## formation of W(O)₂(OH)(NH₂) and W(O)₂F(OH) from HF and W(O)₂(OH)(NHW(O)₂(OH)) in an aqueous medium, undissociated solutes at 1 mol L⁻¹ in pure water, no explicit solvent molecules
LC-ωPBE-D3(BJ)/SMD//B3LYP-D4 results
remark: checked against only a few measurements; the continuum hydrates HF too weakly
free-energy change ΔG from reactants to products at 25 °C: -65.6 kJ/mol

## aqueous-phase reaction between SiF₃(CH₂SiH₃) and NH₂OH forming SiH₃(CH₃) and SiF₃(ONH₂), undissociated solutes at 1 mol L⁻¹ in pure water, no explicit solvent molecules
PBE0-D3(BJ)/SMD//B3LYP-D4 results
remark: checked against only a few measurements
free-energy change ΔG from reactants to products at 25 °C: -56.2 kJ/mol

## aqueous reaction Si(OH)2(OSiH3)(C(CH3)3) + H3PO4 → Si(OH)2(C(CH3)3)(OP(O)(OH)2) + SiH3(OH), undissociated solutes at 1 mol L⁻¹ in pure water, no explicit solvent molecules
r²SCAN-D4/SMD//B3LYP-D4 results
remark: checked against only a few measurements
free-energy change ΔG from reactants to products at 25 °C: 7.9 kJ/mol

## aqueous-phase reaction between CH₃C(O)OOH and GeF₂(OH)(SiH₃) forming CH₃COOH and GeF₂(OH)(OSiH₃), undissociated solutes at 1 mol L⁻¹ in pure water, no explicit solvent molecules
ωB97M-V/SMD//B3LYP-D4 results
remark: checked against only a few measurements
free-energy change ΔG from reactants to products at 25 °C: -418.8 kJ/mol
reaction energy (electronic, no ZPE or thermal corrections): -426.5 kJ/mol

## aqueous-phase reaction between S(O)₂(OH)(OOH) and SiH₂(GeH₃)₂ forming H₂SO₄ and SiH(OH)(GeH₃)₂, undissociated solutes at 1 mol L⁻¹ in pure water, no explicit solvent molecules
LC-ωPBE-D3(BJ)/SMD//B3LYP-D4 results
remark: checked against only a few measurements
free-energy change ΔG from reactants to products at 25 °C: -427.7 kJ/mol

## aqueous-phase reaction between S(O)₂(OH)(OOH) and SiF(OH)₂(CH₂SiH₃) forming H₂SO₄ and SiF(OH)₂(OCH₂SiH₃), undissociated solutes at 1 mol L⁻¹ in pure water, no explicit solvent molecules
ωB97M-V/SMD//B3LYP-D4 results
remark: checked against only a few measurements
free-energy change ΔG from reactants to products at 25 °C: -321.3 kJ/mol
reaction energy (electronic, no ZPE or thermal corrections): -328.7 kJ/mol

## aqueous-phase reaction between SiF₃(SiH₃) and HOCl forming HCl and SiF₃(OSiH₃), undissociated solutes at 1 mol L⁻¹ in pure water, no explicit solvent molecules
LC-ωPBE-D3(BJ)/SMD//B3LYP-D4 results
remark: checked against only a few measurements
free-energy change ΔG from reactants to products at 25 °C: -442.4 kJ/mol

## the aqueous reaction CH3C(O)OOH + Si(OH)(GeH3)2(SiH3) → CH3COOH + Si(OH)(GeH3)(SiH3)(OGeH3), undissociated molecules at 1 mol/L in pure water, no explicit solvent
r²SCAN-D4/SMD//B3LYP-D4 results
remark: checked against only a few measurements
free-energy change ΔG from reactants to products at 25 °C: -427.6 kJ/mol

## aqueous-phase reaction between H₂O and GeF₂(OH)(SiH₃) forming GeF₂(OH)₂ and SiH₄, undissociated solutes at 1 mol L⁻¹ in pure water, no explicit solvent molecules
LC-ωPBE-D3(BJ)/SMD//B3LYP-D4 results
remark: checked against only a few measurements
free-energy change ΔG from reactants to products at 25 °C: -5.5 kJ/mol

## the aqueous reaction H2O2 + Mo(O)2(OH)(NHMo(O)2(OH)) → Mo(O)2(OH)(NH2) + Mo(O)2(OH)(OOH), undissociated molecules at 1 mol/L in pure water, no explicit solvent
DLPNO-CCSD(T)/CBS//B3LYP-D4 plus ωB97M-V/SMD solvation results
remark: checked against only a few measurements
free-energy change ΔG from reactants to products at 25 °C: -58.7 kJ/mol

## aqueous-phase reaction between S(O)₂(OH)(OOH) and SiH(GeH₃)₃ forming H₂SO₄ and Si(OH)(GeH₃)₃, undissociated solutes at 1 mol L⁻¹ in pure water, no explicit solvent molecules
ωB97M-V/C-PCM//B3LYP-D4 results
remark: checked against only a few measurements
free-energy change ΔG from reactants to products at 25 °C: -415.7 kJ/mol

## aqueous-phase reaction between HF and Al(OH)₂(NH₂)(H₂O) forming NH₃ and AlF(OH)₂(H₂O), undissociated solutes at 1 mol L⁻¹ in pure water, no explicit solvent molecules
ωB97M-V/C-PCM//B3LYP-D4 results
remark: checked against only a few measurements
free-energy change ΔG from reactants to products at 25 °C: -29.3 kJ/mol

## aqueous-phase reaction between HCl and AlCl₂(PH₂)(H₂O) forming PH₃ and AlCl₃(H₂O), undissociated solutes at 1 mol L⁻¹ in pure water, no explicit solvent molecules
PBE0-D3(BJ)/SMD//B3LYP-D4 results
remark: checked against only a few measurements
free-energy change ΔG from reactants to products at 25 °C: -106.2 kJ/mol

## aqueous-phase reaction between HF and Si(SiH₃)₃(NHSiH₃) forming SiF(SiH₃)₃ and SiH₃(NH₂), undissociated solutes at 1 mol L⁻¹ in pure water, no explicit solvent molecules
DLPNO-CCSD(T)/CBS//B3LYP-D4 plus ωB97M-V/SMD solvation results
remark: checked against only a few measurements; the continuum hydrates HF too weakly
free-energy change ΔG from reactants to products at 25 °C: -54.3 kJ/mol

## aqueous process that converts H₂O + In(OH)₂(NHInCl₂(H₂O))(H₂O) to In(OH)₂(NH₂)(H₂O) + InCl₂(OH)(H₂O), undissociated solutes at 1 mol L⁻¹ in pure water, no explicit solvent molecules
r²SCAN-D4/SMD//B3LYP-D4 results
remark: checked against only a few measurements
free-energy change ΔG from reactants to products at 25 °C: 11.1 kJ/mol

## aqueous-phase reaction between HF and SiF₃(CH₂OH) forming CH₃OH and SiF₄, undissociated solutes at 1 mol L⁻¹ in pure water, no explicit solvent molecules
PBE0-D3(BJ)/SMD//B3LYP-D4 results
remark: checked against only a few measurements; the continuum hydrates HF too weakly
free-energy change ΔG from reactants to products at 25 °C: -116.5 kJ/mol

## reaction of H₃PO₄ with Hf(OH)₃(NHHf(OH)₃) in water to give P(O)(OH)₂(OHf(OH)₃) and Hf(OH)₃(NH₂), undissociated solutes at 1 mol L⁻¹ in pure water, no explicit solvent molecules
DLPNO-CCSD(T)/CBS//B3LYP-D4 plus ωB97M-V/SMD solvation results
remark: checked against only a few measurements
free-energy change ΔG from reactants to products at 25 °C: -86.6 kJ/mol

## aqueous reaction Si(CH3)2(OSiH3)(C(CH3)3) + H2O → Si(OH)(CH3)2(C(CH3)3) + SiH3(OH), undissociated solutes at 1 mol L⁻¹ in pure water, no explicit solvent molecules
LC-ωPBE-D3(BJ)/SMD//B3LYP-D4 results
remark: checked against only a few measurements
free-energy change ΔG from reactants to products at 25 °C: 11.3 kJ/mol